BaSr2Ti3O9 (P-3m1), +2.4% uniaxial strain along [11-20] | PBEsol | volume 12.2 Å³ per atom
Hf9Cd3CN2 (P-3m1) | r2SCAN | computed band gap 0.00 eV
Cs2Cu2ZrTe4 (C222), -0.75% biaxial strain parallel to (001) | HSE06 | computed band gap 1.98 eV
Mg4MnPd5 (P4/mmm) | r2SCAN (remark: not the ground state) | spin polarisation near the Fermi level -5.82 % | largest spin moment on one atom 4.248 μB